Task: estimate the DFT (r2SCAN) result for (Si, C)-codoped AlN in the layered hexagonal structure (buckling fixed at zero, 2.08% cation and 2.08% anion substitution, respectively) (fully relaxed, single Al₄₇SiCN₄₇ SQS) (remark: not checked against measurements).
Answer: a lattice parameter 3.290 Å and unit-cell dimension along the c axis 4.150 Å

Task: estimate the DFT (LDA) result for rutile TiO₂ codoped with 4 Zn_Ti and 8 Sb_Ti per 12 f.u. (stress-free P42/mnm cell, most stable ordering found, in the frame of the ideal rutile cell with a ≤ b) (remark: not checked against measurements).
Answer: unit cell parameter a 4.646 Å, cell parameter along the b axis 4.646 Å, length of lattice vector c 3.091 Å and formula-unit volume 33.36 Å^3

Task: estimate the DFT (r2SCAN) result for AlN in the NaCl (B1) structure containing 16.7% zinc and 16.7% germanium on the metal sites (fully relaxed, single Al₃₂Zn₈Ge₈N₄₈ SQS) (remark: not checked against measurements).
Answer: a lattice parameter 4.110 Å

Q: What does DFT (LDA) give for layered hexagonal phase of Al₀.₆₇Sc₀.₃₃N containing magnesium at 4.17% and silicon at 4.17% of the cation sites, constrained to stay flat (fully relaxed, single Al₂₈Sc₁₆Si₂Mg₂N₄₈ SQS) (remark: not checked against measurements)?
A: The a lattice parameter is 3.416 Å and the unit-cell dimension along the c axis is 4.216 Å.

Task: estimate the DFT (LDA) result for polar orthorhombic (Pca21) HfO2 with Ca on 3.12% of the cation sites and Mo on 3.12% of the cation sites (stress-free, one quasi-random Hf30CaMoO64 cell) (remark: not checked against measurements).
Answer: a lattice parameter 5.185 Å, unit-cell edge b 4.981 Å and unit-cell dimension along the c axis 5.004 Å

Task: estimate the DFT (r2SCAN) result for zb-Al₀.₆₇Sc₀.₃₃N:Zn,Ti with Zn on 8.33% and Ti on 8.33% of cation sites (fully relaxed, single Al₂₄Sc₁₆Ti₄Zn₄N₄₈ SQS) (remark: not checked against measurements).
Answer: a lattice parameter 4.574 Å

Q: What does DFT (LDA) give for AlN in the NaCl (B1) structure containing 4.17% gallium and 4.17% lutetium on the metal sites (fully relaxed, single Al₄₄Ga₂Lu₂N₄₈ SQS) (remark: not checked against measurements)?
A: The a lattice parameter is 4.058 Å.

Task: estimate the DFT-PBEsol result for layered hexagonal phase of AlN containing beryllium at 25% and silicon at 25% of the cation sites, constrained to stay flat (fully relaxed, single Al₂₄Be₁₂Si₁₂N₄₈ SQS) (remark: not checked against measurements).
Answer: a lattice parameter 3.159 Å and unit-cell dimension along the c axis 4.187 Å

Q: What does r2SCAN+rVV10 give for Ruddlesden-Popper Ba4Hf3O10 ((001) film at 0% biaxial strain, space group I4/mmm, the ideal Ruddlesden-Popper cell's axes a ≤ b) (remark: not checked against measurements)?
A: The unit cell parameter a is 4.162 Å, the cell parameter along the b axis is 4.162 Å, the length of lattice vector c is 30.063 Å, the formula-unit volume is 260.41 Å^3 and the mean octahedron–anion–octahedron bond angle is 179.3 deg.

Task: estimate the DFT (LDA) result for BeO, layered hexagonal, buckling suppressed by constraint, Mg dopant on 8.33% of cation sites (fully relaxed, single Be₄₄Mg₄O₄₈ SQS) (remark: not checked against measurements).
Answer: a lattice parameter 2.749 Å and unit-cell dimension along the c axis 4.620 Å

Q: What does DFT (r2SCAN) give for zb-Al₀.₇₅Sc₀.₂₅N:Zn,Zr with Zn on 4.17% and Zr on 4.17% of cation sites (fully relaxed, single Al₃₂Sc₁₂Zr₂Zn₂N₄₈ SQS) (remark: not checked against measurements)?
A: The a lattice parameter is 4.530 Å.

Q: What does DFT (LDA) give for perovskite-type SrHfO₃ co-doped on the Hf sublattice with 1 Mg and 1 W per 8 formula units (most favorable arrangement found, cell and ions relaxed, space group P-1, referred to pseudo-cubic axes a ≤ b ≤ c) (remark: not checked against measurements)?
A: The unit cell parameter a is 4.007 Å, the cell parameter along the b axis is 4.011 Å, the length of lattice vector c is 4.015 Å, the formula-unit volume is 64.52 Å^3, the mean octahedron–anion–octahedron bond angle is 157.3 deg and the largest cell-angle deviation Δθ_max from 90° is 0.3 deg.

Q: What does r2SCAN+rVV10 give for layered hexagonal phase of AlN containing zinc at 4.17% and tin at 4.17% of the cation sites, constrained to stay flat (fully relaxed, single Al₄₄Zn₂Sn₂N₄₈ SQS) (remark: not checked against measurements)?
A: The a lattice parameter is 3.308 Å and the unit-cell dimension along the c axis is 4.205 Å.

Q: What does DFT-PBEsol give for rock salt ZnO with Se on 8.33% of the anion sites (Zn₄₈O₄₄Se₄ supercell, cell shape and volume relaxed to zero stress) (remark: not checked against measurements)?
A: The a lattice parameter is 4.422 Å.

Task: estimate the DFT-PBEsol result for wz-GaN:Ca,Ge with 4.17% Ca and 4.17% Ge as percentages of all cation sites (fully relaxed, single Ga₄₄Ca₂Ge₂N₄₈ SQS) (remark: not checked against measurements).
Answer: a lattice parameter 3.203 Å and unit-cell dimension along the c axis 5.210 Å

Q: What does r2SCAN+rVV10 give for the polar Pca2₁ phase of HfO₂ with 18.8 cat.% Ho and compensating vacancies on 4.69% of O sites (fully relaxed, single Hf₂₆Ho₆O₆₁ SQS) (remark: not checked against measurements; the polar phase is strongly distorted)?
A: The a lattice parameter is 5.207 Å, the unit-cell edge b is 5.096 Å and the unit-cell dimension along the c axis is 5.120 Å.